First-principles data

Q: What does transition-state theory on rev-vdW-DF2//r2SCAN+rVV10 give for the reaction O-H* + MoCl5 → O-MoCl4* + HCl at a full inhibitor layer of benzotriazole (bound by benzotriazole + OH* → C6H4N3* + H2O; 2.1 per nm²) on a-SiO2 slab with 4.1 surface OH per nm² (1.45 nm² periodic slab, gas held at 10 Pa) (remark: not checked against measurements; one patch of a glass that a learned potential made; the slab has a lower form; with estimated vibrations)?
A: The Arrhenius activation energy of the reaction from the adsorbed state (400 °C) is 0.91 eV, the log10 of the rate constant of the reaction from the adsorbed state in s⁻¹ (400 °C) is 6.4, the log10 of the reverse rate constant in s⁻¹ (400 °C) is 10.2 and the log10 of the reaction probability per collision (400 °C) is -5.5.